DFT results

## Pd3Sn on AlGaN2(10-10)
r²SCAN with HSE06 band edges results
remark: this method failed its lab check
n-SBH: 2.25 eV
p-SBH: 1.93 eV

## Mo2C/Ge(110)
r²SCAN with HSE06 band edges results
remark: this method failed its lab check
n-SBH: 0.46 eV
p-SBH: 0.19 eV

## TaNi2Ga/AlGaN2(000-1)
r²SCAN with HSE06 band edges results
remark: this method failed its lab check
n-SBH: 1.82 eV
p-SBH: 2.36 eV

## cubic PdSb2(100)/cubic SrPo(100) interface
r²SCAN+rVV10 with HSE06 band edges results
remark: this method failed a lab check: a barrier's change between two metals on one substrate
n-SBH: 1.52 eV
p-SBH: -0.03 eV

## cubic Nb(110)/cubic AlP(110) interface
r²SCAN+rVV10 with HSE06 band edges results
remark: this method failed a lab check: a barrier's change between two metals on one substrate
n-SBH: 0.48 eV
p-SBH: 1.78 eV

## hexagonal AuSn(10-10)/tetragonal InGaAs2(112) [zincblende (110)] interface
r²SCAN+rVV10 with HSE06 band edges results
remark: this method failed a lab check: a barrier's change between two metals on one substrate
n-SBH: 0.16 eV
p-SBH: 0.40 eV

## cubic Cu15Si4(100)/trigonal CaIr2P2(10-10) interface
r²SCAN+rVV10 with HSE06 band edges results
remark: this method failed a lab check: a barrier's change between two metals on one substrate
n-SBH: 0.51 eV
p-SBH: 0.16 eV

## cubic Co2MnSi(110)/cubic ZnSe(110) interface
r²SCAN+rVV10 with HSE06 band edges results
remark: this method failed a lab check: a barrier's change between two metals on one substrate
n-SBH: 0.13 eV
p-SBH: 2.21 eV

## Ta3B4 on SiGe(110)
r²SCAN with HSE06 band edges results
remark: this method failed its lab check
n-SBH: 0.54 eV
p-SBH: 0.50 eV

## CoSi2 on AlGaSb2(001)
r²SCAN with HSE06 band edges results
remark: this method failed a lab check: a barrier's change between two contacts on one III–V crystal; this method failed a lab check: a barrier's change between two nitrides or other such compounds on Si or Ge
n-SBH: 0.49 eV
p-SBH: 0.36 eV

## NiAl(110) on MgO(001) (rock salt structure)
r²SCAN+rVV10 with HSE06 band edges results
n-SBH: 3.53 eV

## MoSSe monolayer (S side down) contacted by Mo(100)
r²SCAN+rVV10 with HSE06 band edges results
remark: the sheet didn't stay whole; this method failed a lab check: a barrier's change between two contacts, against spectra
n-SBH: 0.724 eV
p-SBH: 1.223 eV

## orthorhombic IrGe(011)/monoclinic Ba3As14(011) interface
r²SCAN+rVV10 with HSE06 band edges results
remark: this method failed a lab check: a barrier's change between two metals on one substrate
n-SBH: 0.89 eV
p-SBH: 0.86 eV

## hexagonal Tl(10-11)/monoclinic LaVO4(010) interface
r²SCAN+rVV10 with HSE06 band edges results
remark: this method failed a lab check: a barrier's change between two metals on one substrate
n-SBH: 0.60 eV
p-SBH: 4.52 eV

## α-FeSi2/Si(110), with Sc segregated at the interface
r²SCAN with HSE06 band edges results
remark: this method failed its lab check
n-SBH: 0.19 eV
p-SBH: 0.93 eV

## ZrSi2/Si(100), with Li segregated at the interface
r²SCAN with HSE06 band edges results
remark: this method failed its lab check
n-SBH: 0.10 eV
p-SBH: 1.02 eV

## P63/mcm Hf5Si3(0001) on Fm-3m AgBr(111)
r²SCAN+rVV10 with HSE06 band edges results
remark: this method failed a lab check: a barrier's change between two metals on one substrate
n-SBH: 0.37 eV
p-SBH: 1.57 eV

## LaRh3/AlGaN2(10-10)
r²SCAN with HSE06 band edges results
remark: this method failed its lab check
n-SBH: 2.27 eV
p-SBH: 1.91 eV

## cubic Ag(111)/cubic AlSb(110) interface
r²SCAN+rVV10 with HSE06 band edges results
remark: this method failed a lab check: a barrier's change between two metals on one substrate
n-SBH: 1.03 eV
p-SBH: 0.53 eV

## orthorhombic Hf3AlN(021)/monoclinic TiS3(001) interface
r²SCAN+rVV10 with HSE06 band edges results
remark: this method failed a lab check: a barrier's change between two metals on one substrate
n-SBH: 0.05 eV
p-SBH: 1.04 eV

## Pd(111) coating on Sn-terminated orthorhombic perovskite-type CaSnO3(010)
r²SCAN+rVV10 with HSE06 band edges results
n-SBH: 1.93 eV

## RuAl(110) on Hf-ended SrHfO3(101) (orthorhombic perovskite structure)
r²SCAN+rVV10 with HSE06 band edges results
n-SBH: 2.67 eV

## Fm-3m TaC(100) on Fm-3m SrTe(100)
r²SCAN+rVV10 with HSE06 band edges results
remark: this method failed a lab check: a barrier's change between two metals on one substrate
n-SBH: 0.83 eV
p-SBH: 1.37 eV

## hexagonal NbN(10-10)/orthorhombic Sc2Te3(001) interface
r²SCAN+rVV10 with HSE06 band edges results
remark: this method failed a lab check: a barrier's change between two metals on one substrate
n-SBH: 0.79 eV
p-SBH: -0.47 eV

## Ag on diamond(110)
r²SCAN with HSE06 band edges results
remark: this method failed its lab check
n-SBH: 3.75 eV
p-SBH: 1.55 eV
experiment: Ag on C (diamond): Schottky barrier for holes = 1.65 eV (film, (100) face, 298 to 973 K, B-doped about 1e17 cm-3, I-V thermionic emission fit)

## fluorine at an interfacial interstitial position in the NiGe(010)/Ge(001) contact, impurity sheet density 1.55×10¹⁴ cm⁻²
r²SCAN results
remark: another sort of site lies lower; the Fermi level reaches a band edge; a lone dopant may differ; an idealized interface; this method failed its lab check
Schottky barrier height for electrons: 0.21 eV
valence-band Schottky barrier: 0.15 eV

## Hf5Sn3 on 4H-SiC(0001)
r²SCAN with HSE06 band edges results
remark: this method failed its lab check
n-SBH: 0.98 eV
p-SBH: 2.16 eV

## CaSi/Si(100), with Ir segregated at the interface
r²SCAN with HSE06 band edges results
remark: this method failed its lab check
n-SBH: 0.66 eV
p-SBH: 0.45 eV

## P4/mmm TiAlN2(001) [rock salt (100)] on Pnnm FeAs2(101)
r²SCAN+rVV10 with HSE06 band edges results
remark: this method failed a lab check: a barrier's change between two metals on one substrate
n-SBH: 0.49 eV
p-SBH: 0.83 eV

## Ru2Si on Si(001), with segregated Mg
r²SCAN with HSE06 band edges results
remark: this method failed its lab check
n-SBH: 0.61 eV
p-SBH: 0.51 eV

## CuS2/6H-SiC(0001)
r²SCAN with HSE06 band edges results
remark: this method failed its lab check
n-SBH: 0.07 eV
p-SBH: 2.84 eV

## a-Hf0.6La0.4O1.1N0.47/GaN heterojunction
r²SCAN with hybrid band edges results
remark: a learned potential made the glass; this method failed a lab check: barrier for electrons
CBO (Hf0.6La0.4O1.1N0.47 relative to GaN): 1.301 eV